First-principles data

CdHg2ZnTe4 in No. 160 by LDA → formation energy from the elements -0.24 eV atom⁻¹